Crystal & Symmetry & Functional & Remark & E − E(P-4m2 ordering) [meV per atom] \\
\hline
GaAlSb2 & R3m & DFT-PBE & - & -0.802 \\
ordered In$_{0.5}$Ga$_{0.5}$Sb & Ima2, orthorhombic & DFT (LDA) & - & 3.238 \\
RbYCdN2 & Pm & DFT-PBE & doubtful: it includes the strain energy of another functional's geometry & 60.55 \\
Al2AsSb & R3m & hybrid DFT (HSE06) & doubtful: it includes the strain energy of another functional's geometry & 6.759 \\